At the LDA + Landauer transport level, the Si-terminated fluorite CoSi2(111) / 4 atomic planes of hcp Ti(0001) / Si-terminated fluorite CoSi2(111) junction (lowest layer named first, shared in-plane supercell holding 7:12:7 surface cells, peak strain 1.5%, angle between close-packed rows across the lower interface 11°, across the upper 11°, metal on both sides oriented alike) (remark: the same calculation in r2SCAN missed its lab check on sharp joins of pure metals; an idealized interface; a layer is distorted or partly rebuilt; its magnetic state is unsure) shows a RA_↑ of 6.66 fΩ m² and a specific resistance for spin-down electrons of 6.66 fΩ m².
According to r²SCAN + Landauer transport, Ti in the Σ17 (410)[001] symmetrical tilt grain boundary of fcc Cu (dopant on Cu site, 1.26 dopant atoms/nm²) (remark: this method missed its lab check on pure metals' clean boundaries; what a magnetic solute adds depends strongly on the functional; the functionals differ on the solute's moment; may not be converged) has a RA_↑ of 0.691 fΩ m² and a specific resistance for spin-down electrons of 0.449 fΩ m².